We ran rev-vdW-DF2 on an ordered monolayer of the thiol C11H25NS (R-SH → RS* + H*, R = 11-aminoundecyl, H* on a surface anion) on uncoated rutile-phase TiO2(110) (5.23 molecules per nm², 2 per cell) (remark: this kind of calculation missed its lab check; sensitive to the slab's thickness; such changes were mostly too negative; not every molecule is bonded to the surface; protons moved, so the layer isn't quite the equation's product) and found that its work function change upon coating (vacuum level shift, no band bending) is -0.37 eV. When an ordered monolayer of the sulfonic acid C10H5F17O3S (R-SO3H → RSO3* + H*, R = 1H,1H,2H,2H-perfluorodecyl, H* on a surface anion) on uncoated rutile-phase SnO2(110) (1.86 molecules per nm², 2 per cell) is calculated with BEEF-vdW on rev-vdW-DF2 geometries (remark: this kind of calculation missed its lab check; sensitive to the slab's thickness; such changes were mostly too negative), the work function change upon coating (vacuum level shift, no band bending) is -0.71 eV. We ran r2SCAN+rVV10 on rev-vdW-DF2 geometries on an ordered monolayer of the carboxylic acid C12H24O2 (R-COOH → RCOO* + ½ H2, R = undecyl) on unmodified RuAl (110) surface (3.99 molecules per nm², 1 per cell) (remark: this kind of calculation missed its lab check; r2SCAN+rVV10's magnetism here may be an artefact; such changes were mostly too negative) and found that its Φ_coated − Φ_uncoated is -1.01 eV. We ran r2SCAN+rVV10 on rev-vdW-DF2 geometries on an ordered monolayer of the carboxylic acid C19H38O2 (R-COOH → RCOO* + ½ H2, R = octadecyl) on clean Al(111) single-crystal surface (4.15 molecules per nm², 2 per cell) (remark: this kind of calculation missed its lab check; such changes were mostly too negative; a thicker slab binds a little more weakly) and found that its Φ_coated − Φ_uncoated is -1.73 eV.